First-principles data

At the ωB97M-V//r2SCAN+rVV10 level, the reaction O-GeCl3* + Sb(SiMe3)3 → O-GeCl2(Sb(SiMe3)2)* + SiMe3Cl (ligand swap with a co-reactant; following O-H* + GeCl4 → O-GeCl3* + HCl; the grafted Ge is bonded to one O of the surface) on α-cristobalite SiO2(101) with 4.9 single silanols per nm² (1.63 nm² cell) (remark: not checked against measurements) shows an energy barrier measured from the adsorbed state of 0.48 eV, a transition-state energy relative to the separated reactants of -0.38 eV, an activation energy of the reverse reaction starting from the adsorbed products of 1.70 eV and an energetic span of the reaction path, desorption included (largest rise from any state to a later one) of 0.70 eV.